Compound	Space group	System	Method	Remark	VBM depth below vacuum [eV]
stannite Cu₂HgSiTe₄	I-42m	(100) surface, film thickness 9.1 Å	HSE12	-	5.3
BaSrCdAs₂	Cmc2₁	(110) surface, film thickness 8.7 Å	DFT (PBEsol)	-	2.9
CoPS	P21/c	(010) surface, 8.0 Å film	r2SCAN meta-GGA	-	5.0
ZrS₂Br₂	-	neutral Vac(S) (site 2 of 2) in a sheet, 30 atoms per supercell	HSE06 hybrid DFT	doubtful	6.8
B₂PSb	R3m	(11-20) surface, film thickness 3.5 Å	DFT (PBEsol)	-	5.4
SbSeCl	C2/m	ultrathin sheet, 2 monolayers	HISS	-	6.6
InAl2As3	Cmc21	(110) surface, 12.3 Å film	HSE12s	-	5.7
NaMgCuF₆	P312	(11-20) surface, film thickness 10.3 Å	r2SCAN+rVV10	doubtful: the run may have ended in a false, metastable or unconverged electronic or spin state	8.7
Pb₄SnS₄Te	R3m	(11-20) surface, film thickness 4.2 Å	WC	-	4.6
La₃NTeSe	P2₁/m	(110) surface, film thickness 3.8 Å	HSE03	-	2.6
CdCl₂	R-3m	ultrathin sheet, thickness 1 layer	r2SCAN+D3(BJ)	-	8.4
HgPH₃	P2₁/m	ultrathin sheet, 3 monolayers	DFT-LDA	-	4.8
CaPdBN	P4/nmm	(100) surface, film thickness 9.3 Å	DFT-LDA	-	3.5
Na₃Ca₂BiO₆	Fddd	(001) surface, film thickness 5.0 Å	HSE06 hybrid DFT	-	4.7
MgPbSe₂	C2/m	(100) surface, film thickness 4.0 Å	WC	-	4.9
Pb₄AsI₅	C2/m	(100) surface, film thickness 9.6 Å	LAK	-	5.1